Simulation summary

With PET-OMat-S (machine-learned potential), we obtain for tetragonal NbYSi(100) surface (P4/nmm) (13.9 Å film) a surface energy of 1.68 J/m2.
With HSE06 hybrid DFT, we obtain for cubic AlCuRh$_2$(110) surface (Fm$\bar{3}$m) (8.3 Å film) (remark: doubtful: it includes the strain energy of another functional's geometry) a surface energy of 2.02 J/m2.
Calculations on platinum replacing palladium (PtPd) in tetragonal PdIrHf$_4$ (P4/mcc) (1 in 4) with r2SCAN meta-GGA yield a density of states within about 0.4 eV of the Fermi level of 1.018 states/eV per atom.
Calculations on a neutral tin vacancy (VSn) in trigonal SnCuSb (P3m1) (27-atom cell) with r²SCAN+SOC yield a density of states within about 0.4 eV of the Fermi level of 0.357 states/eV per atom.